Calculated properties

- cadmium indium aluminum telluride (CdInAlTe4) [I-4, No. 82]: HSE06+D3 calculated least direct gap 1.73 eV, density 5.70 g/cm³
- La-Pd-Tl compound LaPd2Tl [Fm-3m, No. 225], (111) surface: DFT (r2SCAN) (remark: perhaps lowered by a distortion) surface energy 0.9 J/m2
- AlSb incorporating 30% GaSb and 10^19.9 zinc atoms per cm³, grown at 575 °C with anion share 1 under a hydrogen pressure of 10^−3 bar and subsequently heat-treated at 350 °C: VASP (PBEsol with hybrid band edges) log10 of the holes per cm³ 19.89, acceptor level 0.0267 eV, log10 of the compensating charge per cm³ 18.15, supersaturation 0.00604 eV
- Pt7AuO16 [C2/m]: DFT (r2SCAN) density 11.59 g/cm³, energy above competing phases 46 meV/atom, cohesive energy 4.18 eV/atom
- Y2O2(SeO3) [P2_1/m, No. 11]: r²SCAN+rVV10 volume 15 Å³/atom
- SnS2Br2 [P2_1/c, No. 14]: HSE06+D3 volume 25 Å³/atom
- europium rhodium arsenide (EuRh2As2) [I4/mmm, No. 139], (001) surface: RPBE adsorption energy of H by RPBE -0.22 eV
- RbOH [Pnma, No. 62]: PBE0 net magnetic moment 0.0 μB/atom
- HgSiF6 [R-3]: DFT (r2SCAN) formation energy -2.7 eV/atom
- MoTe2 (dopant: Nb, doping density: 10^19.5/cm³, growth: 650 °C at anion share 0.3): VASP (PBEsol with hybrid band edges) log10 of the holes per cm³ 18.91, acceptor level 0.110 eV, supersaturation -0.471 eV
- arsenic in Al4Ga32N36: HSE06 multiphonon capture (equal parabolas, linear coupling) plus radiative capture log10 of the hole capture coefficient -6.80 cm³/s
- zirconium tin oxide (Zr5Sn13O36) [P-1, No. 2]: DFT (r2SCAN) net magnetic moment 0.0 μB/atom